First-principles data

interstitial Si near the interface of SiO2 on Si(001) (model 3), 2.3 Å into the amorphous SiO2 from interface 1, bonded to 2 O + 2 Si at charge +2, bonded to 3 Si at charge -2; DFT-HSE06 (remark: one site in one model; its depth differs with its charge; this method missed its lab check); 29Si isotropic hyperfine interaction at the main spin-bearing atom, charge state -1: -56.3 MHz
hydroxylated (111) surface of bixbyite-type In₂O₃ with a bridging OH coverage of 3.4 nm⁻², Si atom (in C4H12NSi; bonded to 2 H and N, and to O of the surface) of the adsorbed product of the step O-H* + SiH2(NEt2)2 → O-SiH2(NEt2)* + HNEt2, coverage 0.56 per nm²; r²SCAN ΔSCF on r²SCAN+rVV10 geometries (remark: its lab check passed, but had no case like this; the product may have lower forms); BE(Si 2p3/2) relative to E_vac of the surface prior to adsorption (single-line experimental calibration): 105.24 eV
strontium-doped Zn₀.₆₇Mg₀.₃₃O, hexagonal BN-like polymorph with planarity enforced, 4.17% cation-site doping, stress-free, one quasi-random Zn30Mg16Sr2O48 cell; r²SCAN+rVV10; V per cation: 22.86 Å3; ratio of lattice constants c/a: 1.265
amorphous InGaZnO4, reaction Zn-O + H2 → Zn-H + H-O of one molecule with one Zn-O bond, at one 1.97 Å bond picked for a low transition state, with the attacked Zn bonded to 4 O, and the leaving O to 2 Zn and 2 In at angles of 84°, 113° and 166° to the bond; r²SCAN on r²SCAN+rVV10 geometries (remark: barely checked against measurements; a learned potential made the glass; probably about 0.2 eV too low, to judge by coupled cluster on molecules; the search is unsure in glasses with a metal; reducing the cations instead may be far more favourable); relative TS energy ΔETS (w.r.t. the gas-phase reactant and guest-free glass): 0.96 eV; ΔE‡ relative to the molecule's lowest minimum beside the bond: 0.68 eV